[r²SCAN+rVV10] unpassivated GaAs(110) surface, etch step *AsH2 + *AsH → *As + AsH3(g) (AsH3 forming from AsH2 and a neighbouring AsH; once the site has reacted with 3 HCl), in-plane cell area of 1.35 nm²: As-H distance at the transition state (a bond that the reaction forms) = 1.91 Å, arsenic–hydrogen separation in the transition state for the bond that breaks = 1.76 Å, transition-state As-Ga bond length, shorter of the two bonds broken = 2.51 Å, As···Ga distance in the TS, longer of the two bonds that break = 3.38 Å, ν_imag(TS) (lower bound) = 746 cm-1